Calculated properties

amorphous SiO$_2$ with 4.1 OH per 100 Å² of surface, reaction O-H* + Ru(PhEt)(Et-chd) → O-Ru(PhEt)(Et-chd·H)* (Ru(PhEt)(Et-chd) = (1-ethyl-1,4-cyclohexadiene)(ethylbenzene)ruthenium) at a full inhibitor layer of butylphosphonic acid (bound by BuPO3H2 + OH* → PC4H10O3* + H2O; 3.4 per nm²), slab cell with a surface area of 1.45 nm² by HSE06-D3(BJ)//r²SCAN+rVV10 (remark: not checked against measurements; a structure isn't fully relaxed; from a constrained structure, not a true saddle; one patch of a glass that a learned potential made; the slab has a lower form) => E$_{TS}$ − E(separated reactants) 5.82 eV, activation barrier from the adsorbed state 6.79 eV, ΔE$_{TS}$, inhibited minus uninhibited surface, each at its best site 6.63 eV